- vapor-phase conversion of Ti(CH₃)₃I and Al(CH₃)₃ into Ti(CH₃)₄ and Al(CH₃)₂I by exchange of ligands: collision-limit rate theory on PBE0-D3(BJ)//ωB97X-D3(BJ) (remark: not checked against measurements; no saddle was found, and the real rate may be far lower) base-10 logarithm of an upper limit to the limiting high-pressure rate constant k∞ in cm³ molecule⁻¹ s⁻¹ at 100 °C -13.4, base-10 logarithm of an upper limit to the limiting high-pressure rate constant k∞ in cm³ molecule⁻¹ s⁻¹ at 200 °C -12.5, base-10 logarithm of an upper limit to the limiting high-pressure rate constant k∞ in cm³ molecule⁻¹ s⁻¹ at 300 °C -11.9, base-10 logarithm of an upper limit to the limiting high-pressure rate constant k∞ in cm³ molecule⁻¹ s⁻¹ at 400 °C -11.5
- reaction Ir(C2H4)2(acac)* → Ir(CH3C(O)CC(CH3)O)(C2H4)2* + H* on Ir(211) precovered with 7.7 CO per nm², 1.82 nm² cell, acac: acetylacetonate: harmonic transition-state theory on r2SCAN+rVV10//rev-vdW-DF2 (remark: the same calculation in rev-vdW-DF2 missed its lab check on clean surfaces' barriers; may be too fast, as any rise to the separated fragments isn't counted) log10(k1/s⁻¹), forward step, T = 200 °C 7.9, log10(k1/s⁻¹), forward step, T = 300 °C 8.8, log10(k1/s⁻¹), forward step, T = 400 °C 9.4, base-10 logarithm of the reaction probability per incident gas molecule at 300 °C, if not blocked by the layer 0.0
- ordered Hf₀.₅Zr₀.₅O₂ (space group #7), (La_{Hf}–Y_{Zr}) defect complex, polar orthorhombic phase, Hf and Zr in alternate (001) planes, charge -1, spin 1/2, about C1 symmetry, nucleus: Hf with 7 O at 2.07 to 2.20 Å, 2.13 Å from the atom with the most spin: HSE06 (remark: this charge is never the stable one; the defect's images may have set the spin's place; the isotropic part lacks core polarization) smallest-magnitude principal value of the ¹⁷⁷Hf hyperfine tensor -15.1 MHz, ¹⁷⁷Hf principal hyperfine coupling constant (middle by magnitude) -15.3 MHz, ¹⁷⁷Hf principal hyperfine coupling constant (largest in magnitude) -16.6 MHz
- hydroxylated monoclinic HfO₂(-111) surface (2.3 terminal OH/nm², 2.3 bridging OH/nm²), surface Hf atom (bonded to 6 O, and to O of the adsorbate; 1.5 Å below the adsorbate-free surface's top heavy atom) beside the adsorbed product of the step O-H* + O-MoO2Cl* → (O)2MoO2* + HCl (earlier: MoO2Cl2 binds at O-H and loses Cl as HCl), coverage 0.76 × 10¹⁴ cm⁻²: HSE06 ΔSCF on r2SCAN+rVV10 geometries (remark: its lab check passed, but had no case like this; the product may have lower forms; less sure for a transition metal in a compound) binding energy offset of the hafnium 4f7/2 photoemission peak from the substrate's own peak 0.08 eV
- O-deficient site (V_O) with 2 F added, close to the a-HfO₂/a-SiO₂ interface, 5.5 Å into the a-SiO₂ from interface 1: HSE06 (remark: one site in one model; not checked against measurements) E_bind (>0 if bound) with respect to 2 separate F_i at 4.8 Å inside a-SiO₂, EF at the a-HfO₂ valence-band maximum 7.68 eV, interstitial-F binding energy (positive if bound) relative to 2 separate F_i 4.8 Å into amorphous SiO₂, Fermi energy at the a-HfO₂ gap center 4.91 eV, F binding energy, positive when bound, referenced to 2 separate F_i 4.8 Å into a-SiO₂, EF at the CBM of a-HfO₂ -0.64 eV
- cubic magnesium aluminum oxide (MgAl₂O₄) (space group #227), spinel-type structure, shear on the (111) plane in the [11-2] direction, remaining stresses relaxed to zero: r2SCAN (remark: past the first instability in r2SCAN) shortest Mg–O bond length at peak stress among bonds present in the unstrained crystal 1.96 Å, maximum Mg–O bond length at peak stress (bonds as defined in the unstrained crystal) 2.30 Å, shortest Al–O bond length at peak stress among bonds present in the unstrained crystal 1.73 Å, maximum Al–O bond length at peak stress (bonds as defined in the unstrained crystal) 2.21 Å
- CuAu-ordered Ga₀.₅Al₀.₅As (space group #115), Fe_{Al}, chemically ordered alloy, growth conditions giving the lowest formation energy, Δμ(Fe) = -0.04 eV, Δμ(Al) = -1.07 eV with respect to elemental Fe and Al: r2SCAN with HSE06 band edges (remark: the defect may not keep this charge in a larger cell; not checked against measurements) formation energy (charge +1, Fermi level at VBM) 1.06 eV
- vapor-phase conversion of GeCl₄ and In(CH₃)₃ into GeCl₃CH₃ and In(CH₃)₂Cl by exchange of ligands: PBE0-D3(BJ)//ωB97X-D3(BJ) (remark: not checked against measurements) enthalpy change of the reaction at 298 K -114.5 kJ/mol
- hexagonal C1 Si1 (space group #186), W_Si at the Si core of the basal-plane 90° Shockley partial dislocation, 4H polytype, Burgers vector 1/3⟨1-100⟩, line along ⟨11-20⟩, glide plane (0001), core structure: glide set, with the double-period reconstruction, one defect per 12.3 Å of line: r2SCAN (remark: this method missed its lab check in Si) defect–dislocation interaction energy at EF = Eg/2 above the VBM, attraction counted as positive, charge 0 at the core and +1 in bulk 1.19 eV, segregation energy to the dislocation for charge state +2, sign chosen so that positive means attraction 0.82 eV, segregation energy to the dislocation for charge state +1, sign chosen so that positive means attraction 1.14 eV, segregation energy to the dislocation for charge state 0, sign chosen so that positive means attraction 1.23 eV
- hexagonal tantalum nitride (TaN) (space group #187), Ge interstitial migration: RPBE on r2SCAN geometries (remark: not checked against measurements) migration energy in the (001) plane 3.48 eV, upper bound on the 3D migration barrier 5.45 eV, solution energy at the highest saddle point, relative to bulk Ge 13.01 eV, relative energy of the true interstitial configuration, referenced to the most stable configuration with the atom on a host site 2.84 eV, direct interstitial hopping barrier (no intermediate substitutional configuration) 1.30 eV
- Si substituting for Al at the coincidence interface of RuAl(110) with O-terminated α-quartz SiO2(0001), one solute atom per 1.26 nm², matched at 10:6 surface cells, rotated by 0°, SiO2 strained by 1.1% and -1%: RPBE (remark: not checked against measurements; an idealized interface, with no sites tried inside the SiO2; the partner has distorted; the host has moments that may be an artifact; the interface was relaxed in a higher electronic state) E_seg,min (from a substitutional site in bulk RuAl, negative if bound) -0.05 eV
- bare Ru(0001) surface, band of the rock of CH3 bonded to N (mixed with the antisymmetric N-C stretch of CH3 bonded to N; the 2nd highest in wavenumber of 4 such; 10 modes per cell) at the reacting site after the step Hf(NMe2)4 → Hf(NMe2)3* + NMe2*, A_cell = 1.0 nm²: r2SCAN+rVV10 (remark: such values missed their lab check in r2SCAN+rVV10; the product may have lower forms) intensity-weighted band center in the harmonic approximation 1094 1/cm, harmonic frequency of the deuterated isotopologue (D replacing H) 859 1/cm